First-principles data

Crystal; Space group; System; Method; Result
KO6Ru2Sc; #123; -; LDA (VWN); N(E) within ~0.2 eV of E_F 0.552 states/eV per atom
MoS2Se4Sn2; #156; under an applied pressure of 6 GPa; rev-vdW-DF2; N(E) within ~0.2 eV of E_F 0.201 states/eV per atom
Pt3Si; Pm-3m; -; DFT-LDA; "N(E) within ~0.2 eV of E_F 0.369 states/eV per atom; mean Fermi velocity ⟨v_F⟩ 3.255 10⁵ m/s"
ordered MnAl1.5Ga1.5; #21; (001) plane strained biaxially by -2.4%; HSE; "N(E) within ~0.2 eV of E_F 0.360 states/eV per atom; electron spin polarization in an energy window around E_F -23.56 %; highest spin magnetic moment among all atomic sites 3.995 μB"